Calculated properties

pristine MgO(100), surface Mg atom (bonded to 5 O, and to Cl of the adsorbate; level with the adsorbate-free surface's top heavy atom) beside intact adsorbed SiMe3Cl, adsorption density 0.71 nm⁻² by HSE06 ΔSCF on r2SCAN+rVV10 geometries (remark: its lab check passed, but had no case like this; its calibration, in a metal, may not carry over; at best metastable, as a reacted form is lower) => BE(Mg 2p3/2) relative to E_vac of the surface prior to adsorption (single-line experimental calibration) 53.80 eV